DFT results

Calculations on an Al<sub>5</sub>Co<sub>6</sub>Nb(010) slab in Cmmm (18.3 Å thin film) with PBEsol yield a surface energy γ of 2.05 J m-2.

Calculations on the (0001) surface of FeCu2Al4 in R-3m (13.2 Å film) with r2SCAN (remark: doubtful: the reference from which the result counts may be unsound) yield a surface energy γ of 1.39 J m-2.

Calculations on a Mo<sub>3</sub>V<sub>2</sub>Nb<sub>4</sub>(10-10) slab in P-3m1 (11.6 Å thin film) with PET-OMat-S (machine-learned potential) yield a surface energy γ of 2.49 J m-2.

Calculations on a GeSiC(010) slab in Cm (9.9 Å thin film) with optB88-vdW (remark: doubtful: it includes the strain energy of another functional's geometry) yield a surface energy γ of 1.19 J m-2.